Computed values

TiTaC2 (Pmm2) / PET-OMAD-S (machine-learned potential) / E_f: -0.2 eV per atom
ordered AlP0.25Sb0.75 (Amm2) / PET-OMat-S (machine-learned potential) / E_f: -0.2 eV per atom
HgSiNP (P3m1) / PBE / E_f: 0.2 eV per atom
ordered Cd0.5Hg0.5S0.5Se0.5 (P3m1) / PET-OMAD-S+D3(BJ) (machine-learned potential) / E_f: -0.4 eV per atom
ScTaO4 (I-4m2) / PBE / E_f: -3.2 eV per atom
SnPbSeTe (P4/mmm) / PET-MAD-S 1.6 (machine-learned potential) / E_f: -0.4 eV per atom
ordered Ga0.6Al0.4As0.8P0.2 (R3m) / PET-OMat-S (machine-learned potential) / E_f: -0.4 eV per atom
GaAl2BN4 (Pm) / PBEsol / E_f: -1.0 eV per atom
Cr2AlNbS6 (R3) / PBE (remark: doubtful: it includes the strain energy of another functional's geometry) / E_f: -0.8 eV per atom
La2LuAl3O9 (Cmmm) / PBE / E_f: -3.2 eV per atom
BaSrHf2S6 (P-6m2) / LDA (remark: doubtful: it includes the strain energy of another functional's geometry) / E_f: -1.8 eV per atom
ScAlO3 (Cm) / MACE-MPA-0+D3(BJ) (machine-learned potential) / E_f: -3.4 eV per atom